Simulation summary

Compound  System  Method  Remark  Result
amorphous InGaZnO4 cooled from the melt at 3 K/ps  In atom (bonded to 5 O at 2.06 to 2.34 Å), defect-free, melt-quenched sample 5  HSE06 on r²SCAN geometries  such values missed their lab check, which had only other elements; a learned potential made the glass  quadrupole coupling C_Q of ¹¹⁵In 408 MHz
In-Ga-O in the amorphous phase (In:Ga at. ratio 2:1)  In atom (bonded to 6 O at 2.13 to 2.55 Å), defect-free, melt-quenched sample 1  DFT (r2SCAN)  such values missed their lab check, which had only other elements; a learned potential made the glass  quadrupole coupling C_Q of ¹¹⁵In 183 MHz; field-gradient asymmetry η 0.04
amorphous 4:1:1 indium-gallium-zinc oxide  In atom (bonded to 5 O at 2.08 to 2.17 Å) (the lower in coupling of 2 such), defect-free, melt-quenched sample 2  r²SCAN with semicore states  such values missed their lab check, which had only other elements; a learned potential made the glass; the sign means little, as η is near 1  quadrupole coupling C_Q of ¹¹⁵In 104 MHz
amorphous 3:2:1 indium-gallium-zinc oxide  In atom (bonded to 5 O; 3.77 Å from the defect) at an O vacancy holding one H (charge +1; as H on metal; the missing O was bonded to 3 In and 1 Ga; nearest metals Ga at 2.1 Å, In at 2.2 Å, In at 2.3 Å, In at 2.6 Å and Zn at 3.6 Å)  DFT (r2SCAN)  such values missed their lab check, which had only other elements; a learned potential made the glass  quadrupole coupling C_Q of ¹¹⁵In -225 MHz; field-gradient asymmetry η 0.46